Calculated properties

Crystal	Symmetry	Case	Method	Remark	Result
W2Mo	P-3m1	(10-10) facet, 7.7 Å thin film	PBEsol	-	mean distance to the nearest neighbour 2.575 Å; distance between the film's outermost nuclei 6.075 Å; shortest distance between two atoms 2.542 Å
Co3Pd2	-	(001) surface slab, ≈8-Å-thick layer, film plane {210} in the underlying cubic frame	PBEsol	-	lattice constant a 3.655 Å; lattice constant b 8.175 Å; mean distance to the nearest neighbour 2.441 Å; height between the outermost atoms 7.267 Å
MoSeTe	P-3m1	-	PBE+D3(BJ)	-	volume 21.9 Å³/atom
In2GaPAs2	Imm2	(100) facet, 8.4 Å thin film	PW91	-	electron affinity 4.06 eV
RbBr	Pm-3m	(110) facet, 11.2 Å thin film	PET-MAD-S 1.6 (machine-learned potential)	-	surface energy 0.19 J/m2
gamma-TiAl	P4/mmm	(110) facet, 10.0 Å thin film	PBEsol	-	work function 4.11 eV
TiS2	I41/amd	neutral Ti vacancy, 24-atom cell	PBEsol	-	mean outward shift of the defect site's first shell of neighbours 0.037 Å; largest shift of a host atom 0.428 Å
BaPbHfZrO6	Pmmm	-	r²SCAN+rVV10	doubtful	electron effective mass 0.65 m_e
Ge2Sb2SeTe4	Cm	-	PBEsol	-	volume 28.9 Å³/atom
Ge3Si3N8	Pm	neutral Ge vacancy (site 2 of 3), 42-atom cell, from the pure elements	PBE	-	formation energy 8.65 eV
CuPt-ordered InGaSb2	R3m	(11-20) facet, 4.5 Å thin film	PBE	-	surface energy 0.30 J/m2
SnGe2Si3N8	Pm	Sb-on-Ge substitution (site 1 of 2), on 1 of 4 sublattice sites	r2SCAN	doubtful	net spin moment of the cell 0.926 μB
Al2SnO5	Cmcm	-	rigid-ion Morse (force field)	-	shear modulus (Hill average) 84.69 GPa; Young's modulus (Hill average) 221.2 GPa; highest zone-centre vibration of the computed cell 930.0 cm⁻¹; Poisson's ratio (Hill average) 0.306; longitudinal speed of sound in a polycrystal 7.895 km/s; transverse speed of sound in a polycrystal 4.175 km/s
Pt2Se3Te	P3m1	sheet, 2 layers	PBE+D3(BJ)	-	density of states within about 0.2 eV of the Fermi level 0.265 states/eV per atom
rock salt SrO	-	(110) facet, 9.0 Å thin film	PBEsol	-	ionization potential 3.07 eV
eta-TiNi3	P63/mmc	(0001) surface, 18.7 Å film	PBE	-	mean distance to the nearest neighbour 2.493 Å; distance between the film's outermost nuclei 16.60 Å; shortest distance between two atoms 2.439 Å